{"formula": "AgAl", "sg": "R-3m, no. 166", "case": "In substitutional on Ag (InAg), site fraction 1/16", "xc": "PET-OMat-S (machine-learned potential)", "substitution energy [eV]": 0.52}
{"formula": "orthorhombic BTO", "case": "P substitutional on O (PO) (next to 2 Ti), site fraction 1/18", "xc": "GGA-PBEsol", "remark": "doubtful: it includes the strain energy of another functional's geometry", "substitution energy [eV]": 7.41}
{"formula": "baddeleyite-type NbNO", "sg": "P21/c", "case": "F substituting for O, 1 in 8", "xc": "GGA-PBEsol", "substitution energy [eV]": 0.15}
{"formula": "Si3C", "sg": "Imm2, no. 44", "case": "P substitutional on Si (PSi) (site 3 of 3), site fraction 1/24", "xc": "PET-OMat-S (machine-learned potential)", "substitution energy [eV]": 0.83}